Compound  Symmetry  System  Functional  Result
AlPdTi  P63/mmc  +2% biaxial strain in the (0001) plane, other dimensions held  r2SCAN  density of electronic states g(E) within roughly 0.2 eV on either side of the Fermi level 0.702 states/eV per atom; total energy per atom referenced to zero strain 13.48 meV/atom; half-trace of the in-plane stress tensor (compression negative) 6.771 GPa
AlIn2Ti3  P4/mmm  on the lattice of Sc3In2Al  HSEsol  density of electronic states g(E) within roughly 0.2 eV on either side of the Fermi level 0.581 states/eV per atom